{"compound": "surface reaction RuCl2(CO)3_ads → RuCl(CO)3_ads + Cl_ads on Ru(0001) with 7.9 × 10¹⁴ cm⁻² of preadsorbed O", "system": "lateral cell area: 1.02 nm²", "method": "optB88-vdW//rev-vdW-DF2", "remark": "the same calculation in rev-vdW-DF2 missed its lab check on clean surfaces' barriers; the barrier may be too high, as the path starts above the reactants' lowest state", "Ea from the adsorbed reactant [eV]": 0.66, "apparent activation barrier, referenced to the gas-phase reactant [eV]": -2.09, "ΔETS relative to the clean surface (gas-phase reference for both) [eV]": 2.62}
{"compound": "the reaction C2H2* → 2 CH* on Ir(100)", "method": "harmonic transition-state theory on RPBE//rev-vdW-DF2", "decadic logarithm of the forward rate coefficient in s⁻¹ at 200 °C": 0.3, "decadic logarithm of the forward rate coefficient in s⁻¹ at 300 °C": 2.6, "decadic logarithm of the forward rate coefficient in s⁻¹ at 400 °C": 4.2, "log10 of the site-normalized backward rate constant in s⁻¹ at unit coverages, 300 °C": -2.1, "log10 of the reactive sticking probability at 300 °C": 0.0}
{"compound": "wurtzite GaN", "system": "nearest-neighbor F_N–S_N pair, spin-polarized, total moment 0 μB at charge state +3 and 1 μB at charge state +2, not the lowest-energy structure but a metastable one at charge state +3", "method": "DD-r²SCAN", "remark": "one charge is never the lowest (negative U); the pair isn't bound at some charges", "mass-weighted atomic displacement between the relaxed +3 and +2 charge states [amu^½ Å]": 4.13, "largest atom displacement on changing charge state, +3/+2 [Å]": 0.65}
{"compound": "monolayer SiTe in the SnS structure", "system": "in a form that is relaxed from a start with the two planes slid opposite ways, and the metals close together between the chalcogens, on the polar form's lattice", "method": "DFT (LDA)", "remark": "not checked against measurements; the gap closes away from the polar form, so it's sensitive to the k-mesh; the gap closes, so it's sensitive to the k-mesh", "energy relative to the polar phase [meV per 4-atom cell]": -443.37}
{"compound": "gas-phase abstraction Rh(C2H4)2(acac) + F → Rh(CH3C(O)CHC(CH2)O)(C2H4)2 + HF", "system": "acac: acetylacetonate", "method": "ωB97M-V//ωB97X-D3(BJ)", "Eckart transmission coefficient for the highest-energy transition state at 100 °C": 1, "Eckart transmission coefficient for the highest-energy transition state at 200 °C": 1, "Eckart transmission coefficient for the highest-energy transition state at 300 °C": 1, "Eckart transmission coefficient for the highest-energy transition state at 400 °C": 1}
{"compound": "ScAl3", "space_group": "Pm-3m", "system": "point defect Os_Sc, chemical potentials bounded by the elemental phases or spontaneous vacancy formation, competing compounds not considered", "method": "PBEsol on r²SCAN geometries", "remark": "not checked against measurements", "dissolution energy of Os from bulk Os (Al-rich) [eV]": 0.58, "dissolution energy of Os from bulk Os (Sc-rich) [eV]": 2.47}
{"compound": "SiH3CH3* dissociation to SiH2CH3* + H* on the (110) face of Si-terminated Mo3Si carrying 7.4 CH3 per nm²", "system": "lateral cell area: 1.35 nm²", "method": "optB88-vdW//rev-vdW-DF2", "remark": "not checked against measurements; the layer rearranges into a higher form than its reference, and a lower one may exist; the layer rearranges into a lower form than its reference; the layer has a lower arrangement that the search missed", "reaction energy with each species adsorbed separately [eV]": -0.37}
{"compound": "orthorhombic Hf0.5Zr0.5O2(100) on amorphous SiO2", "system": "O atom (bonded to 2 Si at 1.69 to 1.73 Å, 1 Zr at 2.47 Å and 1 Hf at 2.82 Å; 2.5 Å from the defect's centre; 0.3 Å into the amorphous SiO2 from the interface) at an O vacancy (charge +2; 0.4 Å into the orthorhombic Hf0.5Zr0.5O2 from the interface) in a stack", "method": "HSE06 ΔSCF", "remark": "atoms' shifts narrowly missed their lab check; one small model of the interface; the alloy is an ordered stand-in", "change in the same atom's O 1s binding energy on introducing the defect [eV]": 0.37}
{"compound": "MeOH adsorbed on hydroxylated α-Al2O3(1-102), with 4.1 terminal OH and 4.1 bridging OH per nm²", "system": "molecularly adsorbed at 0.82 per nm²", "method": "r²SCAN+rVV10", "shortest bond from adsorbate O to surface Al [Å]": 1.92, "closest H···O hydrogen-bonding contact from adsorbate O-H to the acceptor O [Å]": 1.52, "largest Δd(O-H) on adsorption [Å]": 0.068, "largest Δd(C-O) on adsorption [Å]": 0.023, "largest Δd(C-H) on adsorption [Å]": -0.007}
{"compound": "antiparallel-stacked MgBr2 bilayer (interlayer sliding, AbC AcB → AbC BaC)", "system": "stacking written from the bottom layer up, anion sites capitalized", "method": "DFT (LDA)", "remark": "not checked against measurements; the LDA lacks long-range dispersion", "interlayer binding energy [meV Å⁻²]": 6.95}
{"compound": "5-layer stack of InSe in AbbA BccB CaaC BccB CaaC stacking", "system": "stacking written from the bottom layer up, anion sites capitalized", "method": "HSE06 on r²SCAN+rVV10 geometries", "remark": "not checked against measurements", "mean electrostatic potential at the atomic positions in layer 2 referenced to that in layer 1 (bottom layer counted first) [mV]": 14.0, "mean electrostatic potential at the atomic positions in layer 3 referenced to that in layer 2 (bottom layer counted first) [mV]": 1.1, "mean electrostatic potential at the atomic positions in layer 4 referenced to that in layer 3 (bottom layer counted first) [mV]": -0.1, "mean electrostatic potential at the atomic positions in layer 5 referenced to that in layer 4 (bottom layer counted first) [mV]": -13.7}
{"compound": "monoclinic ZrO2", "space_group": "P21/c", "system": "C on O's site next to Si on Zr's site, charge +3, spin 1/2, on the O site with 3 Zr at a mean 2.09 Å, about C1 symmetry, nucleus: O with 1 C at 1.37 Å and 2 Zr at 2.14 to 2.21 Å, 1.37 Å from the atom with the most spin", "method": "r²SCAN on HSE06 geometries", "electric quadrupole interaction constant eQV_zz/h of O-17 [MHz]": -7.35, "Voronoi spin population of the atom [electrons]": 0.076}
{"compound": "2H-WS2", "space_group": "P63/mmc", "system": "point defect N_S, total magnetic moment 1 μB for q = 0 and 0 μB for q = -1", "method": "DFT-r2SCAN", "remark": "depends on the cell's size", "mass-weighted atomic displacement between the relaxed 0 and -1 charge states [amu^½ Å]": 0.44, "largest atom displacement on changing charge state, 0/-1 [Å]": 0.03}
{"compound": "Ga2O3 with an amorphous structure", "system": "Ga atom (bonded to 4 O at 1.81 to 1.90 Å), pristine, quenched model 6", "method": "HSE06 on r²SCAN geometries", "remark": "such values missed their lab check; a learned potential made the glass", "⁷¹Ga C_Q [MHz]": -22.9}
{"compound": "h-BN", "space_group": "P63/mmc", "system": "nearest-neighbor Si_B–H_i pair, at the measured lattice, charge +1, spin 1/2, about Cs symmetry, nucleus: B with 3 N at 1.44 to 1.45 Å, 3.19 Å from the atom with the most spin, mean of 2 alike", "method": "DFT-HSE06", "remark": "this charge is never the stable one", "boron-11 quadrupole coupling constant (QCC) [MHz]": 3.70, "electric field gradient asymmetry parameter": 0.06, "Voronoi spin population of the atom [electrons]": 0.005, "atomic p spin population ρp (PAW sphere) [electrons]": 0.001}
{"compound": "Sb2Te3", "system": "recoiling Te atom, tetradymite structure, bonded to 6 Sb, 140-atom cell at 0 K, at r2SCAN+rVV10's lattice, kicked about 3° off the line of one of its bonds, towards that neighbour, 3° from pointing at a bonded neighbour, 132° from the c axis, on a line that passes 0.2 Å from the Sb atom 3.2 Å ahead", "method": "r²SCAN molecular dynamics", "remark": "not checked against measurements; from the kinematics of one head-on collision with a free atom", "kinematic threshold energy Eth of incident H ions for any lasting lattice damage [eV]": 279, "kinematic threshold energy Eth of incident He ions for any lasting lattice damage [eV]": 73.7, "kinematic threshold energy Eth of incident B ions for any lasting lattice damage [eV]": 30.2, "kinematic threshold energy Eth of incident F ions for any lasting lattice damage [eV]": 19.3, "kinematic threshold energy Eth of incident Ar ions for any lasting lattice damage [eV]": 12.0, "kinematic threshold energy Eth of incident As ions for any lasting lattice damage [eV]": 9.32}
{"compound": "TiSi2", "space_group": "Cmcm", "system": "Co diffusion by exchange with a vacancy, substituting for Si, with an Si vacancy partner, cell setting a < c < b", "method": "DFT-r2SCAN", "remark": "this method missed its lab check", "activation energy for diffusion with a frozen-in vacancy concentration [eV]": 1.19}
{"compound": "hexafluorobutadiene (C4F6) adsorbate on a pristine Pd(111) surface", "system": "molecularly adsorbed at 0.95 per nm²", "method": "r²SCAN+rVV10", "remark": "this method missed its lab check", "energy of adsorption, negative when adsorption is favorable [eV]": -2.77}
{"compound": "rs-AlN with 16.7 cation% Ga and 16.7 cation% Gd", "system": "0 GPa, Al32Ga8Gd8N48 quasirandom supercell, single configuration", "method": "DFT (LDA)", "remark": "the same calculation in HSE06 missed its lab check; 4f levels left out", "calculated VBM–CBM gap (counting any defect levels) [eV]": 2.24}
{"compound": "hydroxylated wurtzite ZnO(0001) with a bridging OH density of 5.6 × 10¹⁴ cm⁻²", "system": "surface Zn atom (bonded to 3 O, and to O of the adsorbate; 1.1 Å below the adsorbate-free surface's top heavy atom; one of 2 alike) beside the adsorbed product of the step OH* + AcOH → OAc* + H2O, surface coverage 0.92 nm⁻²", "method": "r²SCAN ΔSCF on r²SCAN+rVV10 geometries", "remark": "the slab has an unscreened polarization field; the slab's own field lowers the top's lines by roughly 0.2 eV against the substrate's; the product may have lower forms", "Zn 2p3/2 core-level shift with respect to the substrate line [eV]": 0.29, "initial-state contribution to the Zn 2p3/2 core-level shift relative to the substrate peak [eV]": -0.06}
{"compound": "In-Zn-O in the amorphous phase (In:Zn at. ratio 1:1)", "system": "O atom (bonded to 4 Zn; 3.69 Å from the defect) at interstitial H (charge -1; as a hydroxyl; nearest metals In at 2.6 Å, Zn at 2.6 Å, In at 2.6 Å, In at 2.9 Å and Zn at 2.9 Å)", "method": "LAK on r²SCAN geometries", "remark": "such values missed their lab check; a learned potential made the glass; metals trap two of the electrons, and in HSE06 such forms are almost never as stable as charge +1; includes a lasting rearrangement of the glass", "oxygen-17 quadrupolar coupling C_Q [MHz]": -2.73}
{"compound": "AlEt3 adsorbed on amorphous HfO2 with 6.7 F per nm²", "system": "molecularly adsorbed at 0.84 per nm²", "method": "r²SCAN+rVV10", "remark": "one small patch, and a learned potential made the glass; the surface is metastable, as it has a lower form", "deformation energy of the substrate [eV]": 0.58, "deformation energy of the adsorbate [eV]": 0.78, "interaction energy of the deformed adsorbate and surface [eV]": -3.32, "adsorption energy contribution from nonlocal vdW correlation [eV]": -0.72}
{"compound": "first transition state in the aqueous cleavage of the Si-O bond of Si(CH3)2F-OSiH3 (a cluster model of a low-k organosilicate) by water (helped by H3PO4)", "system": "3 further explicit waters, etchant at 1 mol/L, associative path; at this point: Si-O forms", "method": "ωB97M-V/SMD//B3LYP-D4", "Wiberg bond index of the Si–O bond to the leaving group": 0.67, "q_IAO(central Si) [e]": 1.72, "intrinsic atomic orbital (IAO) charge of the departing oxygen [e]": -0.98, "Wiberg index of the developing Si···O bond": 0.21}
{"compound": "Y2O3(111) (bixbyite, hydroxylated, bridging OH: 3.1 nm⁻²)", "system": "surface Y atom (bonded to 5 O, and to 2 O of the adsorbate; 1.4 Å below the adsorbate-free surface's top heavy atom) beside reacted acetylacetone (enol) (split into C5H7O2 (on Y) and H (on O)), surface coverage 0.52 nm⁻²", "method": "HSE06 ΔSCF on r²SCAN+rVV10 geometries", "remark": "its lab check passed, but had no case like this; other products may be lower; less sure for a transition metal in a compound", "Y 3d5/2 core-level shift with respect to the substrate line [eV]": 0.70}